Formula	Space group	System	Theory	net spin moment [μB per atom]
YRu₂GeSi	-	thin (100)-oriented layer, thickness ≈ 8 Å, Co substituted for the outermost Ru	SOGGA	0.08
GdFe2B2	I4/mmm	-	r2SCAN meta-GGA	1.84
MnGe4Se5	I4	(100) surface, 8.7 Å film	optPBE-vdW	0.50
HfCr₃Zn₂N₂	Cm	-	DFT (PBEsol)	0.30
Ti₃WO₈	P2	-	r2SCAN meta-GGA	0.17
Mo₄AlS₈	I-4m2	-	HSE06 hybrid DFT	0.08
BaVSn2F8	P-1	(010) surface, 16.5 Å film	HISS	0.25
MgFeRhPt(1 1 0) slab	F-43m	4.3 Å slab	DFT (PBEsol)	1.02